Simulation summary

Q: What does transition-state theory on optB88-vdW//r2SCAN+rVV10 give for the reaction O-[C3H9Si]* + InMe3 → O-InMe2* + [C3H9Si]Me (InMe3 = trimethylindium) at a full inhibitor layer of (dimethylamino)trimethylsilane (bound by SiMe3(NMe2) + H* → SiC3H9* + C2H7N; 2.5 per nm²) on a-HfO2 (6.7 OH/nm²) (1.19 nm² cell, gas at 10 Pa) (remark: not checked against measurements; from a constrained structure, not a true saddle; one patch of a glass that a learned potential made; with estimated vibrations)?
A: The log10 of net reaction events per site per second at 150 °C, disregarding competing reactions is -15.8, the log10 of net reaction events per site per second at 250 °C, disregarding competing reactions is -13.5 and the log10 of net reaction events per site per second at 350 °C, disregarding competing reactions is -11.9.

Q: What does rev-vdW-DF2//r2SCAN+rVV10 give for the reaction Hf(OiPr)4 → Hf(OiPr)3* + OiPr* (Hf(OiPr)4 = tetraisopropoxohafnium) at a full inhibitor layer of aniline (bound by aniline → C6H6N* + ½ H2; 2.7 per nm²), less one molecule per cell, on clean W(110) surface (1.48 nm² cell) (remark: not checked against measurements; a lower path may exist; an unconfirmed saddle)?
A: The apparent barrier (transition state vs. separated reactants) is -0.88 eV, the activation barrier relative to the adsorbed state is 0.10 eV and the inhibitor-induced shift in transition-state energy (inhibited minus uninhibited surface, each at its best site) is 2.02 eV.

Task: estimate the rev-vdW-DF2//r2SCAN+rVV10 result for the reaction RuO4 → RuO4* (with its Ru=O added across a bond of the surface's Si, which opens) on OCH3-covered SiO2(101) in the α-cristobalite phase with an areal density of 4.9 OCH3/nm² (1.63 nm² cell) (remark: r2SCAN+rVV10 missed its lab check on barriers).
Answer: activation barrier relative to the adsorbed state 1.96 eV and apparent barrier (transition state vs. separated reactants) 1.62 eV

Q: What does optB88-vdW//r2SCAN+rVV10 give for the reaction [C2H5O]* + Ru(chd)(CO)3 → [C2H5O]Ru(chd)(CO)2* + CO (Ru(chd)(CO)3 = tricarbonyl(1,3-cyclohexadiene)ruthenium) at a full inhibitor layer of ethanol (bound by EtOH → C2H5O* + ½ H2; 6.7 per nm²), less one molecule per cell, on pristine (100) surface of TiN (1.78 nm² cell) (remark: not checked against measurements; from a constrained structure, not a true saddle)?
A: The apparent barrier (transition state vs. separated reactants) is 2.96 eV and the activation barrier relative to the adsorbed state is 3.81 eV.